Crystal	Space group	System	Method	Remark	Result
reaction Ru(cymene)(chd)(g) + 2 CH3CH2OH(g) → Ru(s) + C6H6(g) + 2 CH3CHO(g) + 5 C2H4(g)	-	chd: 1,3-cyclohexadiene, cymene: p-cymene	optB88-vdW//rev-vdW-DF2	this method missed its lab check, putting depositions too far uphill	ΔE_rxn (electronic) 3.70 eV; Gibbs free energy of reaction at 200 °C and 1 bar partial pressure of each gas -0.90 eV; Gibbs free energy of reaction at 300 °C and 1 bar partial pressure of each gas -1.74 eV; Gibbs free energy of reaction at 400 °C and 1 bar partial pressure of each gas -2.58 eV
NH₂NH* dissociation into NH₂* and NH* on Rh(211)	-	-	rev-vdW-DF2	this method missed its lab check	energy barrier for the surface reaction from the adsorbed initial state 0.62 eV
antipolar Pbca Hf₀.₅Zr₀.₅O₂ (201) slab in vacuum (7 cation layers)	-	indexed on a 10.0 × 5.2 × 5.1 Å cell, Hf and Zr in alternate planes, bare	r²SCAN+rVV10	not checked against measurements	average Bader charge per cation in cation layer 1 from the higher-E_vac surface 2.59 e; average Bader charge per cation in cation layer 2 from the higher-E_vac surface 2.65 e; average Bader charge per cation in cation layer 3 from the higher-E_vac surface 2.67 e; average Bader charge per cation in cation layer 4 from the higher-E_vac surface 2.67 e; average Bader charge per cation in cation layer 5 from the higher-E_vac surface 2.66 e; average Bader charge per cation in cation layer 6 from the higher-E_vac surface 2.66 e
the gas-phase reaction InH2(NHtBu) → InH2(NH2) + Me2C=CH2	-	-	PBE0-D3(BJ)	not checked against measurements	enthalpy of reaction at 298 K 67.1 kJ mol⁻¹; reaction entropy at a temperature of 298 K and a pressure of 1 bar 178 J/(mol K)
gaseous ZrCpF3	-	name: (cyclopentadienyl)trifluorozirconium	ωB97M-V//ωB97X-D3(BJ)	-	contribution of carbon 2p atomic orbitals to the molecular orbital that loses an electron on vertical ionization 85 %; contribution of zirconium 4d atomic orbitals to the molecular orbital that loses an electron on vertical ionization 8 %; contribution of fluorine 2p atomic orbitals to the molecular orbital that loses an electron on vertical ionization 5 %; root-mean-square (RMS) radius of the orbital from which the electron is removed in vertical ionization 1.8 Å
zinc oxide (ZnO)	-	missing O atom, charge +1, spin 1/2, about C3v symmetry, nucleus: O with 4 Zn at 1.97 Å, 4.9 Å from the atom with the most spin, mean of 6 alike	DD-PBE0 on HSE06 geometries	this charge is never the stable one	Fermi contact hyperfine coupling a_iso of ¹⁷O -1.33 MHz; anisotropic ¹⁷O hyperfine coupling constant b (A∥ = a + 2b) -0.23 MHz; ¹⁷O C_Q 0.03 MHz; Voronoi atomic spin population ρ 0.002 electrons
P4mm BaTiO₃(001) ferroelectric capacitor with RuO₂-terminated SrRuO₃(001) top and bottom electrodes in short circuit	-	25 cation planes thick, ending in BaO, cubic perovskite SrRuO3 strained to fit the film, abrupt single-domain model, planes counted from the interface that the polarization points away from	r²SCAN+rVV10	not checked against measurements	out-of-plane polar cation–anion displacement δ_z in cation plane 13 0.09 Å; out-of-plane polar cation–anion displacement δ_z in cation plane 14 0.11 Å; out-of-plane polar cation–anion displacement δ_z in cation plane 15 0.09 Å; out-of-plane polar cation–anion displacement δ_z in cation plane 16 0.11 Å; out-of-plane polar cation–anion displacement δ_z in cation plane 17 0.09 Å; out-of-plane polar cation–anion displacement δ_z in cation plane 18 0.11 Å
thin melt-and-quench TiN overlayer on the (100) surface of bcc W	-	layer of 44 atoms per nm², mean of 2 samples, 161 Å² surface cell	PBEsol+SOC + Boltzmann transport	the same calculation in r2SCAN missed its lab check; a learned potential made the layer; the bare face reconstructs in this cell; so thin a layer can crystallize, which makes the result depend on the cell; a lower electronic state was found but not used	degree of diffuse electron scattering, 1 - p (0 when purely specular) 0.720; excess resistivity × film thickness per surface, thick-film limit 14.55 μΩ cm nm
HfF4(100) with one added HfF4 unit	-	reaction Hf* + 4 F* + PMe3(g) → HfF4(PMe3)(g) at the added Hf atom (originally bonded to 6 F), 1.52 nm² cell	r²SCAN+rVV10	not checked against measurements	overall ΔE per removed atom 1.12 eV
C	#227	F on a lattice site, charge +2, spin 1/2, about C3v symmetry, nucleus: C with 4 C at 1.53 to 1.55 Å, 2.53 Å from the atom with the most spin, mean of 3 alike, the higher in isotropic coupling's size of 2 such	r²SCAN on HSE06 geometries	-	Voronoi atomic spin population ρ 0.007 electrons
amorphous InGaZnO4	-	reaction Zn-O + H2O → Zn-OH + H-O of one molecule with one Zn-O bond, at one 2.06 Å bond picked as typical, with the attacked Zn bonded to 5 O, and the leaving O to 1 Ga, 1 Zn and 2 In at angles of 95°, 104° and 125° to the bond	r²SCAN+rVV10	this method missed its lab check on reaction energies; a learned potential made the glass; other bonds change too; the search is unsure in glasses with a metal; the molecule falls apart with no barrier; includes a lasting rearrangement of the glass	overall reaction energy from the free gas molecule and guest-free glass to the product (negative if downhill) 0.92 eV
Ne + Ne system (two neutral atoms in free space)	-	lowest electronic state found, relative to the separate atoms	scalar-relativistic Hartree-Fock	the same calculation in r2SCAN missed its lab check on noble gases' repulsion below 80 eV	potential energy of interaction with the atoms 0.8 Å apart 66.04 eV; potential energy of interaction with the atoms 0.9 Å apart 50.94 eV; potential energy of interaction with the atoms 1 Å apart 35.83 eV; potential energy of interaction with the atoms 1.1 Å apart 24.52 eV; potential energy of interaction with the atoms 1.2 Å apart 15.49 eV; potential energy of interaction with the atoms 1.3 Å apart 9.759 eV